Computed values

| compound | space group | case | measured | method | remark | result |
|---|---|---|---|---|---|---|
| MgZnS2 | Pna21 | carriers: electrons | - | PBEsol, with the gap widened to HSE06's | - | optical dielectric constant ε_∞ with the gap opened to match HSE06 4.3; ε_static (E_g widened to the HSE06 value) 7.3 |
| YCuTe2 | P2/m | - | - | HSE06 hybrid DFT | - | computed minimum direct band gap 1.16 eV |
| ordered GaSe0.5S0.5 | P-3m1 | - | - | r2SCAN, of the electrons alone, at long wavelengths | - | refractive index anisotropy (Δn) 0.350; refractive index (RI) 2.508 |
| Mg2Sn3O8 (10-10) | P63mc | - | - | r2SCAN meta-GGA | - | ionization energy 7.09 eV |
| Ag3TaTe2Se2 | Cmm2 | - | - | r2SCAN+rVV10 with independent particles and HSE06's gap, at 589 nm | - | optical birefringence at λ = 589 nm (provided ħω is below the direct bandgap) 0.148; index of refraction at λ = 589 nm (if hν is below the direct bandgap) 2.91 |
| YBi(AsO4)2 | I-4m2 | - | - | r2SCAN meta-GGA | - | D_calc 5.83 g cm⁻³; energy relative to competing phases 13 meV/atom; cohesion energy 4.92 eV atom⁻¹ |
| Hg2SnSe4 | I-4 | - | - | r2SCAN+rVV10 | - | shear modulus G 16 GPa; Young modulus 41 GPa |
| Mg3Fe8Al | P3m1 | - | - | r2SCAN, with independent particles | - | Im(ñ) of the film at 365 nm 2.71; film refractive index at 365 nm 1.72 |
| SrGe3 | I4/mmm | - | - | r2SCAN meta-GGA | - | V/N 22.8 Å3/atom |
| Ni3RhGa4 | P4/mmm | (104) surface, no spin | - | DFT (PBEsol) | - | surface energy σ 1.29 J/m^2 |
| Pd2InTe | P-6m2 | wavelength: 633, thickness: 10 | - | PBEsol, for the best-conducting or the mean polarisation | above a zero of ε1 at 1.63 eV that is too damped to count | lowest plasmon resonance energy (max-conductivity or avg. polarization) 13.89 eV |
| mullite-type Bi2Al4O9 | - | - | - | r2SCAN meta-GGA | - | highest directional κ_L at room temperature (r2SCAN) 9.46 W m⁻¹ K⁻¹ |
| Sr2CuGa | R3m | - | - | anisotropic Eliashberg theory in r2SCAN | - | T_c (anisotropic Eliashberg, r2SCAN, any SOC correction included) 0.1 K |
| Mg2HgZn2Se5 | C2 | - | - | r2SCAN+rVV10 | - | shear modulus G 20 GPa; Young modulus 54 GPa |
| Ba3Te2O9 | P63/mmc | - | - | Meep, on r2SCAN with the gap of HSE06 | - | flat-lens zone efficiency at λ = 532 nm 21.1 % |
| Ta3S4 | P63/m | (11-20) surface | - | r2SCAN+rVV10 | - | surface energy σ 1.13 J/m^2 |
| Lu3Th | P63/mmc | - | - | r2SCAN meta-GGA | - | bulk modulus 47 GPa |
| AgIn5Te8 | P-42m | - | - | HSE06, with r2SCAN's spin-orbit correction | - | computed band gap energy E_g of the photodiode material 0.92 eV |
| Sc3SnB | Pm-3m | - | - | r2SCAN meta-GGA | - | bulk modulus 88 GPa |
| Rb2Te5 | C2/m | - | - | HSEsol, of the electrons alone, at long wavelengths | - | refractive index anisotropy (Δn) 0.986; refractive index (RI) 3.256 |
| NaMnAs | P4/nmm | - | density = 4.09 g/cm³ (Cu2Sb type, measured density) | r2SCAN meta-GGA | - | D_calc 4.13 g cm⁻³; energy relative to competing phases -173 meV/atom; cohesion energy 3.07 eV atom⁻¹ |
| FeSi-type ZrSb | - | - | - | the Boltzmann equation for a metal (r2SCAN, scaled by Ziman's formula, with PBEsol's spin-orbit correction) | - | ρ_ph(77 K) from Ziman's formula (r2SCAN, with any SOC correction) 3.74 μΩ-cm |
| LiNbO3-type ZnGeO3 | - | - | - | r2SCAN+rVV10 | - | E_form -1.76 eV atom⁻¹ |
| Fe7Ni5 (0 1 0) | Cmmm | - | - | r2SCAN meta-GGA | - | surface energy σ 2.52 J/m^2 |